First-principles data

When NbSi₄C₂Ge₃ [Imm2] is calculated with DFT-PBEsol, the average volume per atom is 16 Å^3/atom.

When VTi₂S₃Se₃ [P3m1] is calculated with optB88-vdW, the net magnetization is 0.1 Bohr magnetons per atom.